ordered ZnSe0.75S0.25 (Pm-3m, no. 221)
functional: PET-OMat-S (machine-learned potential)
formation energy from the elements: -0.41 eV/atom

wurtzite boron phosphide (P6_3mc, no. 186)
functional: DFT (LDA)
remark: doubtful: it includes the strain energy of another functional's geometry
formation energy from the elements: -0.43 eV/atom
experimental value: BP (cubic, F-43m): formation enthalpy = -29 kcal/mol (295 K, from violet phosphorus)

MgCd2ZnTe2Se2 (P1, no. 1)
functional: DFT-PBE
formation energy from the elements: -0.67 eV/atom

Hf4CN3 (11-20) (R-3m, no. 166), t_film = 4.8 Å
functional: DFT-PBEsol
DOS near EF (about ±0.2 eV): 0.529 states/eV per atom

FeNiB2 (0 1 0) (Pmc2_1, no. 26), t_film = 11.7 Å
functional: DFT-PBEsol
⟨dNN⟩: 1.924 Å
film thickness t from the outermost nuclear positions: 10.56 Å
shortest nearest-neighbor distance: 1.691 Å

InSb, (10-10) film, about 12 Å thick, with As for the outermost Sb
functional: HSEsol
electron affinity (EA): 4.15 eV

Mg2Sc2InGaC4 (I-42m, no. 121)
functional: rSCAN
CBM effective mass: 0.26 mₑ

Zr2CN (P4/mmm, no. 123)
functional: r²SCAN+SOC
remark: doubtful: it includes the strain energy of another functional's geometry
formation energy from the elements: -1.55 eV/atom